formula & system & functional & remark & interlayer binding energy per interface [meV Å⁻²] \\
\hline
5-layer stack of BN in Ab Ba Ab Ba Ab stacking & sites lettered from the bottom, anions in capitals & optB86b-vdW & not checked against measurements; this method probably binds layers somewhat too strongly & 25.38 \\
WS$_2$ stack of 6 layers with layer stacking AbA BcB CaC AbA CaC AbA, sites lettered from the bottom & sites lettered from the bottom, anions in capitals & DFT (LDA) & not checked against measurements; the LDA lacks long-range dispersion & 12.09 \\